First-principles data

Within PBEsol, neutral platinum on the indium site in Pt₉ZnIn₂ (space group P4/mmm, #123) (24-atom cell) is found to have an electronic density of states near the Fermi level (within about 0.4 eV) of 0.878 states/eV per atom.